We ran r2SCAN + Boltzmann transport with a constant mean free path on rock salt lutetium monotelluride (DFT-r2SCAN optimised crystal structure) (remark: this method missed its lab check; without dispersion, so weakly bound layers or chains may lie too far apart; the lattice has imaginary phonons at 295 K in one or more functionals) and found that its apparent charge-carrier density from the modulus of the mean Hall constant at 295 K is 2.32 ×10²² cm⁻³ and its Hall-effect mobility at 295 K per nm of carrier mean free path is 2.34 cm² V⁻¹ s⁻¹. When an O atom (bonded to 1 In and 3 Zn; 1.67 Å from the defect) at interstitial H (charge +1; as a hydroxyl; nearest metals Zn at 2.5 Å, Zn at 2.5 Å, Zn at 2.5 Å, In at 2.6 Å and In at 2.7 Å) in amorphous phase of In-Ga-Zn-O with 2:1:2 cation stoichiometry is calculated with HSE06 on r2SCAN geometries (remark: such values missed their lab check; a learned potential made the glass; the structure isn't a minimum in HSE06), the oxygen-17 quadrupolar coupling C_Q is -2.31 MHz.